Calculated properties

At the DFT (r2SCAN) level, ScMg₃Cu₈ [R3m] shows a 450 nm reflectance of 57 %, a 550 nm reflectance of 68 %, a 633 nm reflectance of 72 % and a 650 nm reflectance of 72 %. According to DFT (r2SCAN), ThRuSi₃ [I4mm] has a 450 nm reflectance of 52 %, a 550 nm reflectance of 54 %, a 633 nm reflectance of 55 % and a 650 nm reflectance of 55 %. At the DFT (r2SCAN) level, Ba₂HfNbN₄ [P4mm] shows a 450 nm reflectance of 20 %, a 550 nm reflectance of 14 %, a 633 nm reflectance of 12 % and a 650 nm reflectance of 11 %. According to DFT (r2SCAN), Pd₇In₅ [C2/m] has a 450 nm reflectance of 45 %, a 550 nm reflectance of 56 %, a 633 nm reflectance of 63 % and a 650 nm reflectance of 66 %. According to DFT (r2SCAN), Sr₂Ag₂Sn [C2/c] has a 450 nm reflectance of 54 %, a 550 nm reflectance of 57 %, a 633 nm reflectance of 56 % and a 650 nm reflectance of 56 %. According to r2SCAN+rVV10, TaSe2 [R-3m] has a 450 nm reflectance of 20 %, a 550 nm reflectance of 36 %, a 633 nm reflectance of 49 % and a 650 nm reflectance of 51 %. At the DFT (r2SCAN) level, Ag₅In [Amm2] shows a 450 nm reflectance of 79 %, a 550 nm reflectance of 82 %, a 633 nm reflectance of 83 % and a 650 nm reflectance of 84 %. At the DFT (r2SCAN) level, ordered Hf₀.₅Zr₀.₅CuGa [P6̄m2] shows a 450 nm reflectance of 44 %, a 550 nm reflectance of 49 %, a 633 nm reflectance of 53 % and a 650 nm reflectance of 54 %. At the DFT (r2SCAN) level, Sc₃Ag₄Al₄ [Immm] shows a 450 nm reflectance of 42 %, a 550 nm reflectance of 48 %, a 633 nm reflectance of 55 % and a 650 nm reflectance of 55 %. According to DFT (r2SCAN), V₆GaSn [Pm3̄] has a 450 nm reflectance of 55 %, a 550 nm reflectance of 58 %, a 633 nm reflectance of 54 % and a 650 nm reflectance of 54 %. At the DFT (r2SCAN) level, V₆PdGa [Pm3̄] shows a 450 nm reflectance of 58 %, a 550 nm reflectance of 64 %, a 633 nm reflectance of 63 % and a 650 nm reflectance of 64 %. At the DFT (r2SCAN) level, NbWMo₃ [C2/m] shows a 450 nm reflectance of 60 %, a 550 nm reflectance of 58 %, a 633 nm reflectance of 60 % and a 650 nm reflectance of 61 %.